| Crystal | Symmetry | System | Method | Remark | Magnetic moment per atom [μ_B/atom] |
|---|---|---|---|---|---|
| ZnCoSr2O2Se2 | P3m1 | uniaxial strain ∥ [11-20]: -0.5% | r2SCAN+rVV10 | not the ground state | 0.38 |